First-principles data

With r2SCAN+D3(BJ), we obtain for RuBr3 (P63/mcm) (-2.4% biaxial strain in the (0001) plane) an out-of-plane strain ε⊥ for the (0001) orientation of 0.556 %.

With DFT (PBEsol), we obtain for ilmenite-type LiNbO3 (-2.25% biaxial strain in the (0001) plane) an out-of-plane strain ε⊥ for the (0001) orientation of 0.877 %.

With DFT (PBEsol), we obtain for Sr3CoIrO6 (strontium cobalt iridium oxide) (R-3c) (+3% biaxial strain in the (0001) plane) an out-of-plane strain ε⊥ for the (0001) orientation of -1.623 %.

Calculations on Hf5C4N (R-3m) (+1.2% biaxial strain in the (0001) plane) with DFT (r2SCAN) yield an out-of-plane strain ε⊥ for the (0001) orientation of -0.566 %.

Calculations on Hg6ZnSeTe6 (R3m) (+2% biaxial strain in the (0001) plane) with DFT (PBE) yield an out-of-plane strain ε⊥ for the (0001) orientation of -1.474 %.

Calculations on ordered Ge0.6Si0.4 (R3m) (-0.8% biaxial strain in the (0001) plane) with DFT (PBE) yield an out-of-plane strain ε⊥ for the (0001) orientation of 0.283 %.

Calculations on ordered KCl0.75Br0.25 (R-3m) (+2% biaxial strain in the (0001) plane) with DFT (PBEsol) yield an out-of-plane strain ε⊥ for the (0001) orientation of -2.151 %.

Calculations on CaCu5-type YCu5 (-1.5% biaxial strain in the (0001) plane) with DFT (r2SCAN) yield an out-of-plane strain ε⊥ for the (0001) orientation of 1.320 %.

With rev-vdW-DF2, we obtain for Ge2SbGaTe5 (P3m1) (+1.5% biaxial strain in the (0001) plane) an out-of-plane strain ε⊥ for the (0001) orientation of -1.772 %.

Calculations on trigonal Se (P3221) (+1% biaxial strain in the (0001) plane) with PBE+D3(BJ) yield an out-of-plane strain ε⊥ for the (0001) orientation of -0.542 %.

With DFT (PBEsol), we obtain for ordered Ga0.5Al0.5Sb (R3m) (-1.2% biaxial strain in the (0001) plane) an out-of-plane strain ε⊥ for the (0001) orientation of 0.649 %.

With PBE+D3(BJ), we obtain for laitakarite (Bi4Se3) (+1.6% biaxial strain in the (0001) plane) an out-of-plane strain ε⊥ for the (0001) orientation of -1.975 %.

Calculations on Li2TaNbO6 (R-3) (-1% biaxial strain in the (0001) plane) with DFT (PBE) yield an out-of-plane strain ε⊥ for the (0001) orientation of 0.716 %.

With DFT (PBE), we obtain for SiNb2N3 (P-3m1) (-3.6% biaxial strain in the (0001) plane) an out-of-plane strain ε⊥ for the (0001) orientation of 1.703 %.

Calculations on Pt2TlS3 (P-3m1) (-1.5% biaxial strain in the (0001) plane) with DFT (PBE) yield an out-of-plane strain ε⊥ for the (0001) orientation of 2.365 %.

With DFT (r2SCAN), we obtain for the La-Hg compound LaHg2 (P6/mmm) (-1% biaxial strain in the (0001) plane) an out-of-plane strain ε⊥ for the (0001) orientation of 1.413 %.

Calculations on InGaNSb (P3m1) (+3% biaxial strain in the (0001) plane) with DFT (PBEsol) yield an out-of-plane strain ε⊥ for the (0001) orientation of -1.798 %.

Calculations on Mg3SbBi (P3m1) (-1.6% biaxial strain in the (0001) plane) with DFT (PBEsol) yield an out-of-plane strain ε⊥ for the (0001) orientation of 0.946 %.

Calculations on Ga3PAs2 (P3m1) (-1.5% biaxial strain in the (0001) plane) with DFT (PBE) yield an out-of-plane strain ε⊥ for the (0001) orientation of 0.635 %.

With DFT (PBEsol), we obtain for ZrTiN2 (R-3m) (+1% biaxial strain in the (0001) plane) an out-of-plane strain ε⊥ for the (0001) orientation of -0.805 %.

With DFT (PBE), we obtain for ordered InP0.8As0.2 (R3m) (+3% biaxial strain in the (0001) plane) an out-of-plane strain ε⊥ for the (0001) orientation of -1.569 %.

Calculations on ordered Hf0.25Zr0.75 (P63/mmc) (+0.8% biaxial strain in the (0001) plane) with DFT (PBEsol) yield an out-of-plane strain ε⊥ for the (0001) orientation of -0.618 %.

With rev-vdW-DF2, we obtain for AuFeOS (R3m) (+2.4% biaxial strain in the (0001) plane) an out-of-plane strain ε⊥ for the (0001) orientation of -2.445 %.

With rVV10, we obtain for InGa3N3Sb (P3m1) (-1.6% biaxial strain in the (0001) plane) an out-of-plane strain ε⊥ for the (0001) orientation of 0.400 %.